First-principles data

formula  system  theory  remark  energy of reactive adsorption from the gas phase, negative for exothermic adsorption [eV]
HfCl4 adsorbed on bare Nb(110)  coverage 0.81 per nm², reacted: split into HfCl2 (on Nb) and 2 × Cl (on Nb), 2 Hf-Cl bonds opened  rev-vdW-DF2  the same calculation in r2SCAN+rVV10 missed its lab check; other products may be lower  -3.04
MeSO3H adsorbed on TiN(111), with a full layer of NH in the places of the next N  coverage 1.08 per nm², reacted: split into CH3SO3 (unbound) and H (on N), 1 O-H bond opened  vdW-DF2  not checked against measurements; an idealized termination; other products may be lower  -1.03
PH3 adsorbed on bare Mo(110)  coverage 0.89 per nm², reacted: split into P (on Mo) and 3 × H (on Mo), 3 P-H bonds opened  RPBE  the same calculation in r2SCAN+rVV10 missed its lab check; other products may be lower  -3.76
AlCl3 on the bare GaN(10-10) surface  coverage 1.01 per nm², reacted: split into AlCl2 (on Ga and N) and Cl (on Ga), 1 Al-Cl bond opened  rev-vdW-DF2//r2SCAN+rVV10  not checked against measurements; counts from the monomer, though the vapour can be largely dimers; other products may be lower  -3.20
MoOCl4 adsorbed on Si(100)-(2×1), with one H on each dimer atom  coverage 0.85 per nm², reacted: split into MoCl4 (on H) and O (on Si), 1 Mo-O bond opened  rev-vdW-DF2//r2SCAN+rVV10  not checked against measurements; other products may be lower  -1.64
acetylacetone (enol) adsorbed on fluorinated wurtzite ZnO(10-10), with 11.9 F per nm²  coverage 0.75 per nm², reacted: split into C5H7O2 (on Zn) and H (on O), 1 O-H bond opened  r2SCAN+rVV10  not checked against measurements; the surface is metastable, as it has a lower form; other products may be lower  -1.50
InMe3 adsorbed on fluorinated monoclinic HfO2(-111), with 18.3 F per nm²  coverage 0.76 per nm², reacted: split into InC2H6 (on F) and CH3 (on Hf), 1 In-C bond opened  RPBE-D3//r2SCAN+rVV10  not checked against measurements; the surface is metastable, as it has a lower form; other products may be lower  -1.84
HfCp(NMe2)3 adsorbed on bare rutile TiO2(110)  coverage 0.87 per nm², reacted: split into HfC9H17N2 (on O and Ti) and C2H6N (on Ti), 1 Hf-N bond opened  HSE06-D3//r2SCAN+rVV10  not checked against measurements; depends on the slab's thickness; other products may be lower  -3.20
InCl<sub>3</sub> adsorbed on the clean C54 TiSi<sub>2</sub>(001) surface  coverage 0.64 per nm², reacted: split into In (on Si) and 3 × Cl (on Ti), 3 In-Cl bonds opened  optB88-vdW  not checked against measurements; the thin slab distorts; counts from the monomer, though the vapour can be largely dimers; the surface is metastable, as it has a lower form; other products may be lower  -5.33
SiMe3Cl adsorbed on bare α-MoO3(010)  coverage 0.77 per nm², reacted: split into SiC2H6Cl (on O) and CH3O (with O from the surface, unbound), 1 Si-C bond opened  HSE06-D3//r2SCAN+rVV10  not checked against measurements; other products may be lower  -0.78
atomic N adsorbed on fluorinated rutile SnO2(110), with 4.7 terminal F and 4.7 bridging F per nm²  coverage 0.78 per nm², reacted: NF (with F from the surface, on Sn)  rev-vdW-DF2//r2SCAN+rVV10  not checked against measurements; depends on the slab's thickness; other products may be lower  -1.03
AlH3(NEtMe2) adsorbed on bare Cu(111)  coverage 1.14 per nm², reacted: split into AlC4H13N (on Cu) and H (on Cu), 1 Al-H bond opened  rev-vdW-DF2  the same calculation in r2SCAN+rVV10 missed its lab check; other products may be lower  -1.68
clean monoclinic ZrO<sub>2</sub>(-111) substrate after H<sub>2</sub>O adsorption  coverage 0.75 per nm², reacted: split into OH (on Zr) and H (on O), 1 O-H bond opened  r2SCAN+rVV10  other products may be lower  -1.52
PH<sub>3</sub> on clean Ti(0001)  coverage 0.84 per nm², reacted: split into P (on Ti) and 3 × H (on Ti), 3 P-H bonds opened  rev-vdW-DF2  the same calculation in r2SCAN+rVV10 missed its lab check; the program warned about an electronic state  -5.71
C2H2 adsorbed on α-cristobalite SiO2(101) with 2.4 OSiMe3 and 2.4 OH per nm²  coverage 0.61 per nm², reacted: C3H5 (with CH3 from the surface, on Si)  RPBE-D3//r2SCAN+rVV10  not checked against measurements; one of several forms of this termination; other products may be lower  -1.87
atomic F adsorbed on chlorinated α-Al2O3(0001), with 5.1 terminal Cl and 5.1 bridging OH per nm²  coverage 0.73 per nm², reacted: on 1 Al, Cl came loose from the slab, and in the surface 1 Al-Cl bond opened  rev-vdW-DF2//r2SCAN+rVV10  not checked against measurements; other products may be lower  -2.75